Calculated properties

Compound  Case  Theory  Remark  Result
a-InGaZnO (In:Ga:Zn = 2:3:1)  O atom (neighbours In at 2.05 Å (which has 5 O), In at 2.08 Å (6 O), In at 2.13 Å (6 O)), sample 5, generated by quenching, no defect introduced  HSE06 ΔSCF on r²SCAN geometries  not checked against measurements; a learned potential made the glass  O 1s binding energy relative to the average for oxygen in the defect-free film -0.83 eV
cuprite copper(I) oxide  H_i-Zn_Cu pair, charge 0, atom: O with 3 Cu at 1.82 to 1.92 Å and 1 Zn at 1.95 Å, 1.9 Å from the defect  PBEsol ΔSCF on r²SCAN geometries  such values missed their lab check  O 1s core-level shift (CLS) referenced to the ideal bulk crystal -0.47 eV
(101) face of alpha-cristobalite SiO2 carrying 4.9 hydroxyls per square nanometre as single silanols  O atom (in ClOV; bonded to V; accepting an H bond from O) of the adsorbed product of the step O-VOCl2* + H → O-VOCl* + HCl (earlier: VOCl3 binds at O-H and loses Cl as HCl), surface coverage 0.61 nm⁻²  r²SCAN ΔSCF on r²SCAN+rVV10 geometries  not checked against measurements; the product may have lower forms  O 1s XPS chemical shift referenced to the O atom bonded to V in the free VOCl3 molecule -1.68 eV; O 1s CLS in the initial-state approximation, relative to O bonded to V in isolated VOCl3 molecules -1.20 eV; final-state term of ΔBE(O 1s) vs. gas-phase VOCl3 (reference O bonded to V) -0.48 eV
am-In2O3  O atom (of a hydroxyl; neighbours In at 2.17 Å (which has 6 O), In at 2.21 Å (5 O), In at 2.38 Å (6 O); H at 0.971 Å; 0.97 Å from the defect) at interstitial H (charge +1; as a hydroxyl; nearest metals In at 2.7 Å, In at 2.7 Å, In at 2.7 Å, In at 3.2 Å and In at 3.8 Å)  LAK ΔSCF on r²SCAN geometries  a learned potential made the glass; the structure isn't a minimum in HSE06; without the cell's charged background, about 0.2 eV higher per unit of positive charge  O 1s binding energy relative to the average for oxygen in the defect-free film 2.20 eV
rutile titanium dioxide  Hg_Ti, charge -2, atom: O with 2 Ti at 1.86 to 1.87 Å and 1 Hg at 2.14 Å, 2.1 Å from the defect  PBEsol ΔSCF on r²SCAN geometries  such values missed their lab check  O 1s core-level shift (CLS) referenced to the ideal bulk crystal 0.16 eV
monoclinic zirconium dioxide  Ge_Zr-Ge_Zr pair, charge -2, atom: O with 1 Ge at 1.86 Å and 2 Zr at 2.20 to 2.24 Å, 1.9 Å from the defect  HSE06 ΔSCF on r²SCAN geometries  such values missed their lab check  O 1s XPS chemical shift vs. the equivalent site in the defect-free crystal -0.60 eV; O 1s BE shift referenced to the mean over O sites in the pristine host -0.35 eV
a-InGaZnO (In:Ga:Zn = 1:4:1)  O atom (of a hydroxyl; neighbours Ga at 1.84 Å (which has 5 O), Zn at 1.93 Å (4 O); H at 0.993 Å; 0.99 Å from the defect) at interstitial H (charge +1; as a hydroxyl; nearest metals Zn at 2.5 Å, Ga at 2.5 Å, Ga at 2.6 Å, Zn at 2.6 Å and Ga at 2.7 Å)  LAK ΔSCF on r²SCAN geometries  a learned potential made the glass; without the cell's charged background, about 0.2 eV higher per unit of positive charge  O 1s binding energy relative to the average for oxygen in the defect-free film 0.92 eV
a-Si2N2O with 1.7 NH2/nm², 3.4 OH/nm² and 3.4 NH/nm²  O atom (bonded to H and C; donating an H bond to O) of intact adsorbed hexafluoroacetylacetone (enol), surface coverage 0.85 nm⁻²  PBEsol ΔSCF on r²SCAN+rVV10 geometries  not checked against measurements; one small patch, and a learned potential made the glass; the surface is metastable, as it has a lower form; at best metastable, as a reacted form is lower  core-electron binding-energy shift of O 1s relative to O bonded to H and C in Hhfac vapour -2.71 eV
a-Al2O3 on a-InGaZn4O7  O atom (bonded to 3 Zn at 1.97 to 2.10 Å and 1 In at 2.10 Å; 2.9 Å from the defect's centre; 2.9 Å into the amorphous InGaZn4O7 from the interface) at an O vacancy with added N (charge -1; 2.1 Å into the amorphous InGaZn4O7 from the interface) in a stack  HSE06 ΔSCF  atoms' shifts narrowly missed their lab check; one small model of the interface  O 1s BE shift (reference: mean peak position inside the amorphous InGaZn4O7, defect absent) -1.15 eV
hydroxylated β-Ga2O3(010) surface with 5.8 terminal and 5.8 bridging OH groups per nm²  O atom (in CHO2; bonded to C, and to Ga of the surface; accepting an H bond from O) of reacted HCOOH (split into CHO2 (on Ga) and H (on O)), surface coverage 0.73 nm⁻²  HSE06 ΔSCF on r²SCAN+rVV10 geometries  not checked against measurements; other products may be lower  O 1s XPS chemical shift referenced to the O atom bonded to C in the free HCOOH molecule -1.72 eV
a-ZrO2 on a-Al2O3  O atom (bonded to 3 Al at 1.72 to 1.88 Å; 1.8 Å from the defect's centre; 3.2 Å into the amorphous Al2O3 from the interface) at an O vacancy (charge +2; 2.0 Å into the amorphous Al2O3 from the interface) in a stack  r²SCAN ΔSCF on HSE06 geometries  atoms' shifts narrowly missed their lab check; one small model of the interface; includes a wider rearrangement of the stack  O 1s BE shift vs. the same atom without the defect 0.96 eV
a-InGaZnO (In:Ga:Zn = 10:1:1)  O atom (neighbours In at 2.07 Å (which has 4 O), In at 2.14 Å (5 O), In at 2.17 Å (5 O); 2.42 Å from the defect) at an O vacancy (charge 0; the missing O was bonded to 4 In; nearest metals In at 1.8 Å, In at 2.0 Å, In at 2.4 Å, In at 2.7 Å and In at 3.9 Å)  LAK ΔSCF on r²SCAN geometries  not checked against measurements; a learned potential made the glass  O 1s binding energy relative to the average for oxygen in the defect-free film 0.07 eV
α-quartz germania  H_i-Hf_Ge pair, charge +1, atom: O with 1 H at 1.02 Å, 1 Ge at 1.83 Å and 1 Hf at 2.08 Å, 1.0 Å from the defect  PBEsol ΔSCF on r²SCAN geometries  such values missed their lab check  O 1s core-level shift (CLS) referenced to the ideal bulk crystal 2.24 eV
monoclinic hafnia  N_i-Sn_Hf pair, charge +1, atom: O with 1 N at 1.46 Å, 2 Hf at 2.13 to 2.21 Å and 1 Sn at 2.38 Å, 1.5 Å from the defect  HSE06 ΔSCF on r²SCAN geometries  such values missed their lab check  O 1s XPS chemical shift vs. the equivalent site in the defect-free crystal 2.39 eV; O 1s BE shift referenced to the mean over O sites in the pristine host 2.13 eV
Hf0.5Zr0.5O2/SiO2 on Si(001)  O atom (bonded to 1 H at 0.97 Å, 1 Si at 1.69 Å and 1 Zr at 2.21 Å; bonded to the added H; 0.6 Å into the amorphous SiO2 from the SiO2/Hf0.5Zr0.5O2 interface nearest the channel's lower face) at interstitial H (charge +1; 1.2 Å into the amorphous SiO2 from the SiO2/Hf0.5Zr0.5O2 interface nearest the channel's lower face) in a stack  r²SCAN ΔSCF on HSE06 geometries  atoms' shifts narrowly missed their lab check; one small model of the interface; a final state kept from drawing electrons into an empty level  O 1s binding energy shift with respect to the average peak position within the amorphous SiO2 on top of the channel without the defect 1.85 eV
a-InGaZnO (In:Ga:Zn = 3:2:1)  O atom (of those within 4 Å) whose 1s level changes most at an O vacancy holding one H (charge +1)  r²SCAN ΔSCF  not checked against measurements; a learned potential made the glass; without the cell's charged background, about 0.2 eV higher per unit of positive charge; some sites include a lasting rearrangement of the glass  O 1s core-level shift (CLS) from the mean O 1s binding energy of the defect-free film, averaged over the 3 sites with 1 In and 2 Ga nearest neighbours -0.26 eV; O 1s ⟨ΔE_b⟩ over the 3 sites with bonds to 1 In, 2 Ga and 1 Zn (zero at the mean O binding energy of the film without defects) 0.94 eV
a-Ga-Zn-O (cation ratio Ga:Zn = 1:5)  O atom (neighbours Ga at 1.88 Å (which has 4 O), Zn at 1.95 Å (4 O), Zn at 1.99 Å (4 O), Zn at 2.01 Å (5 O)), sample 3, generated by quenching, no defect introduced  HSE06 ΔSCF on r²SCAN geometries  not checked against measurements; a learned potential made the glass  O 1s binding energy relative to the average for oxygen in the defect-free film 0.12 eV
amorphous HfO2 on amorphous InGaZn4O7  O atom (bonded to 1 H at 0.99 Å and 3 Hf at 2.14 to 2.40 Å; bonded to the added H; 2.6 Å into the amorphous HfO2 from the interface) at interstitial H (charge +1; 1.8 Å into the amorphous HfO2 from the interface) in a stack  PBEsol ΔSCF on HSE06 geometries  atoms' shifts narrowly missed their lab check; one small model of the interface  O 1s BE shift (reference: mean peak position inside the amorphous HfO2, defect absent) 1.67 eV; ΔE_init(O 1s) relative to the mean binding energy inside defect-free a-HfO2 1.15 eV; final-state term in ΔE_B(O 1s), taking the interior mean of the defect-free amorphous HfO2 as zero 0.52 eV
a-SiO2 on a-InGaZnO4  O atom (bonded to 1 Ga at 1.89 Å, 1 W at 1.90 Å and 1 In at 2.22 Å; bonded to the added W; 6.3 Å into the amorphous InGaZnO4 from the other interface) at W on Ga's site with added H (charge +3; spin moment 1 μB; 6.8 Å into the amorphous InGaZnO4 from the interface) in a stack  PBEsol ΔSCF on HSE06 geometries  atoms' shifts narrowly missed their lab check; one small model of the interface; the mean of any spin-split line; includes a wider rearrangement of the stack; an unsure alignment  O 1s BE shift (reference: mean peak position inside the amorphous InGaZnO4, defect absent) 1.39 eV
hydroxylated α-Al2O3(1-102) surface with 4.1 terminal and 4.1 bridging OH groups per nm²  O atom (bonded to C, and to Al of the surface; accepting an H bond from O) of intact adsorbed acetic acid, surface coverage 0.82 nm⁻²  r²SCAN ΔSCF on r²SCAN+rVV10 geometries  not checked against measurements; a bond of the surface opens  O 1s XPS chemical shift referenced to the O atom bonded to C in the free AcOH molecule -1.72 eV; O 1s CLS in the initial-state approximation, relative to O bonded to C in isolated AcOH molecules -0.35 eV; final-state term of ΔBE(O 1s) vs. gas-phase AcOH (reference O bonded to C) -1.37 eV
HfO2/SiO2/Si0.5Ge0.5(001) (channel strained to Si)  O atom (bonded to 2 Si at 1.62 to 1.64 Å with an angle of 150°; 2.0 Å from the defect's centre; at the Si0.5Ge0.5/SiO2 interface at the channel's lower face) at a Si dangling bond (backed by one Ge, one O and one Si) with added F (charge 0; 0.2 Å into the amorphous SiO2 from the Si0.5Ge0.5/SiO2 interface at the channel's lower face) in a stack  r²SCAN ΔSCF on HSE06 geometries  atoms' shifts narrowly missed their lab check; one small model of the interface; the alloy is an ordered stand-in  O 1s binding energy shift with respect to the average peak position within the amorphous SiO2 on top of the channel without the defect -1.10 eV
a-In-Ga-O (cation ratio In:Ga = 1:5)  O atom (neighbours Ga at 1.94 Å (which has 3 O), Ga at 1.94 Å (5 O), In at 2.12 Å (6 O); 3.54 Å from the defect) at an O vacancy (charge 0; the missing O was bonded to 3 Ga; nearest metals Ga at 1.9 Å, Ga at 2.2 Å, Ga at 2.4 Å, Ga at 2.6 Å and Ga at 3.9 Å)  r²SCAN ΔSCF  not checked against measurements; a learned potential made the glass  O 1s binding energy relative to the average for oxygen in the defect-free film -1.04 eV
bare (0001) face of beta-Si3N4  O atom (in C5MoO5; bonded to C, and to Si of the surface; O-C 1.27 Å, O-surface Si 1.84 Å) of reacted Mo(CO)6 (split into C5MoO5 (on N and Si) and CO (on N and Si)), surface coverage 0.67 nm⁻²  HSE06 ΔSCF on r²SCAN+rVV10 geometries  not checked against measurements; the surface is metastable, as it has a lower form; other products may be lower  shift in O 1s binding energy from O bonded to C in gaseous hexacarbonylmolybdenum -1.46 eV
Al2O3 on (001)-oriented Si  O atom (bonded to 2 Si at 1.74 to 1.75 Å and 1 Al at 2.05 Å; 3.2 Å from the defect's centre; 0.1 Å into the amorphous Al2O3 from the interface) at an O vacancy (charge +2; 2.8 Å into the amorphous Al2O3 from the interface) in a stack  PBEsol ΔSCF on HSE06 geometries  atoms' shifts narrowly missed their lab check; one small model of the interface; includes a wider rearrangement of the stack; not converged with the cell's size  O 1s BE shift vs. the same atom without the defect 1.34 eV; contribution of initial-state effects to the oxygen 1s XPS shift compared with the same atom without the defect 1.43 eV